DFT results

Calculations on V<sub>2</sub>MoO<sub>8</sub> in C2, No. 5 with MACE-MPA-0 (machine-learned potential) yield a Debye temperature Θ<sub>D</sub> from the average sound velocity of 390.2 K.

With rVV10, we obtain for Ti<sub>3</sub>Te<sub>4</sub> in R-3m, No. 166 a density of states N(E) averaged over approximately E<sub>F</sub> ± 0.2 eV of 0.912 states/eV per atom.

With r²SCAN, we obtain for ordered ScTe<sub>0.75</sub>Se<sub>0.25</sub> in Cmmm, No. 65 (+2.4% strain along [100], no Poisson relaxation) a computed E<sub>gap</sub> of 0.00 eV.

Calculations on Rb2TlTb3S6 in C2/m (at 1 GPa) with TASK yield a net magnetization of 1.50 μB per atom.

With optPBE-vdW, we obtain for ordered Cs<sub>2</sub>PdTe<sub>1.5</sub>Se<sub>0.5</sub> in C2/m, No. 12 (Cm atomic arrangement with 0% mixed pairs) (remark: doubtful: it includes the strain energy of another functional's geometry) a heat of formation of -0.88 eV atom⁻¹.

With HSE06, we obtain for A15 V<sub>3</sub>Au a computed E<sub>gap</sub> of 0.00 eV. When it is measured, the band gap is 0 eV (A15, a metal, no gap).

Calculations on Y<sub>2</sub>SnTe<sub>4</sub> in P-1, No. 2 (ordered variant in P-1) with WC yield an electron effective mass of 0.46 m0.

With BEEF-vdW, we obtain for IrCo<sub>4</sub>Ni<sub>2</sub> in R3m, No. 160 ((0001) plane strained biaxially by -3%) a computed E<sub>gap</sub> of 0.00 eV.